DFT results

r2SCAN molecular dynamics predicts that the recoil ejection of H from the surface of surface obtained by adding 7.2 H atoms per nm² to bare Mo(110) (kick along the outward normal to the H atom, which has 3 H-Mo bonds to the surface and is outermost, 0.84 nm² cell at 0 K, one trajectory after a recoil of 3.318 eV) has a magnetic moment from the spin density inside the H's atomic spheres at a simulation time of 2.19 fs of 0.00 μB, a magnetic moment from the spin density inside the H's atomic spheres at a simulation time of 4.73 fs of 0.00 μB, a magnetic moment from the spin density inside the H's atomic spheres at a simulation time of 7.45 fs of 0.00 μB, a magnetic moment from the spin density inside the H's atomic spheres at a simulation time of 12.22 fs of 0.31 μB and a magnetic moment from the spin density inside the H's atomic spheres at a simulation time of 19.29 fs of 0.35 μB.
r2SCAN molecular dynamics predicts that the recoil ejection of H from the surface of initially bare Si(100), with buckled dimers (p(2×2)), then modified (added HBr: 1.7 per nm²) (kick along the outward normal to the H atom, which has 1 H-Si bond to the surface and lies 0.64 Å below the highest atom, 1.18 nm² cell at 0 K, one trajectory after a recoil of 3.7 eV) has a magnetic moment from the spin density inside the H's atomic spheres at a simulation time of 2.14 fs of 0.00 μB, a magnetic moment from the spin density inside the H's atomic spheres at a simulation time of 4.96 fs of 0.00 μB, a magnetic moment from the spin density inside the H's atomic spheres at a simulation time of 9.24 fs of 0.33 μB and a magnetic moment from the spin density inside the H's atomic spheres at a simulation time of 15.34 fs of 0.36 μB.
r2SCAN molecular dynamics gives the recoil ejection of H from the surface of GaAs(110), with one OH on each top Ga and one H on each top As (kick along the outward normal to the H atom, which has 1 H-O bond to the surface and is outermost, 1.35 nm² cell at 0 K, one trajectory after a recoil of 6.189 eV) a magnetic moment from the spin density inside the H's atomic spheres at a simulation time of 1.63 fs of 0.00 μB, a magnetic moment from the spin density inside the H's atomic spheres at a simulation time of 3.69 fs of 0.00 μB, a magnetic moment from the spin density inside the H's atomic spheres at a simulation time of 7.06 fs of 0.31 μB, a magnetic moment from the spin density inside the H's atomic spheres at a simulation time of 12.51 fs of 0.37 μB and a magnetic moment from the spin density inside the H's atomic spheres at a simulation time of 19.84 fs of 0.38 μB.